Q: What does r2SCAN+rVV10 give for initially bare 4H-SiC(11-20), after adsorbing 0.9 HF per nm² (1.07 nm² cell) (remark: from a provisional projection)?
A: The baseline mean ICOHP per surviving C–Si back bond, prior to modification, surface C that goes on to bond 1 added H is -8.53 eV and the mean ICOHP of the intact C–Si back bonds after modification, for surface C bonded to 1 added H is -7.29 eV.

Q: What does r2SCAN+rVV10 give for N-covered Si(100) at 6.8 N atoms/nm², starting from the clean p(2×2) buckled-dimer surface (surface area of 1.18 nm² per cell) (remark: a rebuilt layer, which a real surface needn't reach; from a provisional projection)?
A: The back-bond strength as mean ICOHP before modification, Si–Si bonds that stay intact at surface Si bonding to 2 added N is -5.51 eV and the post-modification mean ICOHP of surviving Si-Si back bonds at surface Si bonded to 2 added N is -5.71 eV.